First-principles data

PbCaZrTiO6 (I-4) by AM05 (remark: doubtful: the cell and its end members may not have kept one structure) -> mixing energy relative to PbCaTi2O6 and PbCaZr2O6 in the I-42m structure 4.794 meV atom⁻¹